First-principles data

Sc3GeTe2 (space group Fddd, No. 70), (001) slab, 12.0 Å thick layer
functional: HISS
remark: doubtful: it includes the strain energy of another functional's geometry
surface energy per unit area: 1.5 J/m^2

Li2Nb2Se3S (space group P3m1), (11-20) surface, 3.4 Å film
functional: r2SCAN
surface energy per unit area: 1.0 J/m^2

RbMgMnCl6 (space group C2), (100) surface, 6.5 Å film
functional: HSE06
surface energy per unit area: 0.1 J/m^2

V4MoMn5 (space group P4/mmm, No. 123), (110) slab, 8.1 Å thick layer
functional: HSE06
remark: doubtful: it includes the strain energy of another functional's geometry
surface energy per unit area: 3.6 J/m^2

Ga4BP4Sb (space group R3m, No. 160), (11-20) slab, 3.8 Å thick layer
functional: LDA
remark: doubtful: it includes the strain energy of another functional's geometry
surface energy per unit area: 0.5 J/m^2

nickel monotelluride (space group R3m, No. 160), (11-20) slab, 10.3 Å thick layer
functional: HSE06
remark: doubtful: it includes the strain energy of another functional's geometry
surface energy per unit area: 0.4 J/m^2

HfTiPdCu (space group P4mm, No. 99), (110) slab, 6.8 Å thick layer
functional: PET-OMat-S (machine-learned potential)
surface energy per unit area: 1.7 J/m^2

lithium hexafluorostannate (space group P42/mnm, No. 136), (001) slab, 18.4 Å thick layer
functional: LDA
remark: doubtful: it includes the strain energy of another functional's geometry
surface energy per unit area: 0.3 J/m^2

RhCoCuAl3 (space group Amm2, No. 38), (010) slab, 4.1 Å thick layer
functional: MS-B86bl
remark: doubtful: it includes the strain energy of another functional's geometry
surface energy per unit area: 1.8 J/m^2

TaMo2Si6 (space group C2/m, No. 12), (100) slab, 11.8 Å thick layer
functional: BEEF-vdW
remark: doubtful: it includes the strain energy of another functional's geometry
surface energy per unit area: 2.5 J/m^2

Ba2TaN3 (space group C2/c, No. 15), (001) slab, 19.7 Å thick layer
functional: rev-vdW-DF2
remark: doubtful: it includes the strain energy of another functional's geometry
surface energy per unit area: 0.9 J/m^2

Hf4RuZn3 (space group P4/mmm), (110) surface, 4.6 Å film
functional: HSE06
remark: doubtful: it includes the strain energy of another functional's geometry
surface energy per unit area: 2.0 J/m^2